At the optB88-vdW//rev-vdW-DF2 level, AlHI adsorbed on Al-terminated D023-ZrAl3(110) (remark: the same calculation in rev-vdW-DF2 missed its lab check) shows an energy of formation from Al(s) and HI(g) of -2.01 eV.